Calculated properties

Task: estimate the DFT-LDA result for Cd5Hg2S7 (R3m) (remark: doubtful: it includes the strain energy of another functional's geometry).
Answer: E_f -0.6 eV per atom

Task: estimate the MS-B86bl result for Sc2Te (P63mc).
Answer: E_f -0.6 eV per atom

Q: What does r2SCAN+D3(BJ) give for Zr2TiWS8 (P-3m1)?
A: The E_f is -1.4 eV per atom.

Q: What does r2SCAN+rVV10 give for ordered Si3.5Ge0.5C3 (R3m)?
A: The E_f is -0.1 eV per atom.